Computed values

| crystal | case | method | remark | result |
|---|---|---|---|---|
| interstitial Ti in amorphous HfO2 | charge +4, mean over cells' lowest sites | r²SCAN | a learned potential made the glass | Bader charge of Ti 2.29 e; net spin moment 0.0 μB |
| GaSb (space group F-43m) doped with Cd to 1.1×10²¹ cm⁻³ (6.25% substitution of Ga) | periodic array of neutral dopants, at the undoped r2SCAN+rVV10 lattice, no spin-orbit coupling | LAK on r²SCAN geometries | not checked against measurements | Fermi level below the valence band edge (undoped host with as many holes in rigid bands) 0.388 eV; density of states at the Fermi level (undoped host with as many holes in rigid bands) 4.7e+21 per eV per cm³ |